compound  symmetry  case  theory  remark  top optical phonon [cm⁻¹]
C$_{3}$SiZr$_{4}$  P6$_{3}$/mmc, No. 194  -  PET-MAD-S 1.6 (machine-learned potential)  without LO-TO splitting  651
MnFe2Pd3Ni6  Pm  -  MACE-MPA-0 (machine-learned potential)  without LO-TO splitting  248
Mn$_{3}$PtZn$_{4}$  Cmmm, No. 65  -  SevenNet-l3i5 (machine-learned potential)  without LO-TO splitting  246
PtSi  F-43m  at 12 GPa  DFT-PBEsol  without LO-TO splitting  415